Ca<sub>2</sub>Mg<sub>3</sub>Pd<sub>2</sub> (C2/m) was studied in PBEsol, where its K<sub>0</sub> equals 51 GPa. Within MACE-MPA-0 (machine-learned potential), HfZr<sub>3</sub>C (Pm-3m) is found to have a K<sub>0</sub> of 118 GPa. Within PET-OMat-S (machine-learned potential), Zr<sub>3</sub>TaN<sub>4</sub> (Pmm2) is found to have a K<sub>0</sub> of 252 GPa. ordered Cd<sub>0.2</sub>Hg<sub>0.8</sub>Se (I-4) was studied in MACE-MPA-0 (machine-learned potential), where its K<sub>0</sub> equals 39 GPa. Ag<sub>2</sub>ZnSiS<sub>2</sub>Se<sub>2</sub> (C2) was studied in MACE-MPA-0 (machine-learned potential), where its K<sub>0</sub> equals 51 GPa. Within PBEsol, Pb<sub>6</sub>SSe<sub>4</sub>Te (P3m1) is found to have a K<sub>0</sub> of 53 GPa. Within MACE-MPA-0 (machine-learned potential), Fe<sub>3</sub>GaSb<sub>2</sub> (P6/mmm) is found to have a K<sub>0</sub> of 108 GPa. Fe<sub>5</sub>Ir (C2/m) was studied in MACE-MPA-0 (machine-learned potential), where its K<sub>0</sub> equals 199 GPa. Within PET-MAD-S 1.6+D3(BJ) (machine-learned potential), ZnAl2SeTe3 (P1) is found to have a K<sub>0</sub> of 37 GPa. Within PET-OMat-S+D3(BJ) (machine-learned potential), Al<sub>3</sub>PAsSb (C222<sub>1</sub>) is found to have a K<sub>0</sub> of 70 GPa. Within PET-MAD-S 1.6 (machine-learned potential), RaSnO<sub>3</sub> (Pm-3m) is found to have a K<sub>0</sub> of 138 GPa. Within PBEsol, Mo<sub>3</sub>Ni (Cmmm) is found to have a K<sub>0</sub> of 267 GPa.